DFT results

According to MACE-MPA-0 (machine-learned potential), La2AgCuSi2 (P-6m2) has a Voigt–Reuss–Hill shear modulus of 35.22 GPa, a VRH Young's modulus of 89.68 GPa, an elastic modulus C11 of 134.0 GPa, an elastic modulus C12 of 41.05 GPa, an elastic modulus C13 of 48.44 GPa and an elastic modulus C33 of 72.59 GPa.
At the PET-OMAD-S (machine-learned potential) level, NbPtGa (F-43m, no. 216) shows a Voigt–Reuss–Hill shear modulus of 65.49 GPa, a VRH Young's modulus of 173.5 GPa, an elastic modulus C11 of 227.1 GPa, an elastic modulus C12 of 134.0 GPa, an elastic modulus C44 of 82.33 GPa and a Poisson's ratio from the Hill-averaged bulk and shear moduli of 0.325.
According to PET-OMAD-S (machine-learned potential), ordered Ga0.2Al0.8As (I-4m2, no. 119) has a Voigt–Reuss–Hill shear modulus of 36.59 GPa, a VRH Young's modulus of 92.79 GPa, a Poisson's ratio from the Hill-averaged bulk and shear moduli of 0.268, a HV (empirical estimate) of 5.525 GPa, a longitudinal wave speed cL in a polycrystal of 5.365 km/s and a vt (polycrystal) of 3.021 km/s.
At the PBEsol level, ordered KNaSe0.5Te0.5 (P4mm, no. 99) shows a Voigt–Reuss–Hill shear modulus of 10.95 GPa, a VRH Young's modulus of 27.73 GPa, an elastic modulus C11 of 36.93 GPa, an elastic modulus C12 of 6.27 GPa and an elastic modulus C13 of 14.60 GPa.